DFT results

When H interstitial near SiO$_2$ on polar-face 4H-SiC (1.0 Å into the 4H-SiC from interface 1, the Si face, (0001), of 4H-SiC against SiO2, bonded to 1 C + 1 Si at charge +1, bonded to 3 Si at charge -1) is calculated with HISS (remark: one site in one model; a metastable level in HSE06; its depth differs with its charge; the same calculation in HSE06 missed its lab check), the thermodynamic charge-state transition energy (0/-1) measured from the valence band top of 4H-SiC is 1.68 eV.